H-transfer step from adsorbed BH2F to the Rh(100) surface, BH2F* → BHF* + H* by harmonic transition-state theory on optB88-vdW//rev-vdW-DF2 (remark: the same calculation in rev-vdW-DF2 missed its lab check on barriers; no saddle, as the path falls straight to the products; further bonds break past the saddle) -> log₁₀ of the forward rate constant kf (s⁻¹) at 200 °C 12.2, log₁₀ of the forward rate constant kf (s⁻¹) at 300 °C 12.2, log₁₀ of the forward rate constant kf (s⁻¹) at 400 °C 12.2, base-10 logarithm of the per-site reverse rate constant in s⁻¹ at 300 °C and unit coverages 1.9, log10 of the reactive sticking coefficient at 300 °C -0.5